First-principles data

Task: estimate the r2SCAN+rVV10 result for the band of the Si-O stretch of O bonded to Hf and Si (mixed with the Hf-O stretch of O bonded to Hf and Si; one mode per cell) at the reacting site before the step O-HfCl3* + H2O → O-HfCl2(OH)* + HCl (earlier: HfCl4 binds at O-H and loses Cl as HCl) on α-cristobalite SiO2(101) with 4.9 single silanols per nm² (1.6 nm² cell) (remark: not checked against measurements).
Answer: absolute IR intensity A per cell (E-field perpendicular to the surface) 330 km/mol

Task: estimate the DFT (PBEsol) result for the band of the symmetric C-H stretch of CH3 bonded to Ge (one mode per cell) at the reacting site after the step SiH3CH3(g) → SiH3* + CH3* (at neighbouring atoms of two dimers in one row (bare Ge and bare Ge)) on otherwise H-passivated Si(001)-(2×1) surface (cell covering 2.4 square nanometres) (remark: not checked against measurements; the product may have lower forms; rough, from few k-points).
Answer: IR band intensity per simulation cell (sum over both field directions parallel to the surface) 0.3 km/mol